InGa3SeS3 (space group P3m1), +0.8% biaxial strain in the (0001) plane
functional: optB88-vdW
cell volume per atom: 24.9 Å³ per atom

perovskite SrVO3, spins alternating (110) planes
functional: GGA-PBE
average DOS within approximately ±0.4 eV of the Fermi level: 0.343 states/eV per atom
total energy referenced to the ferromagnetically initialised calculation: -4.50 meV per V atom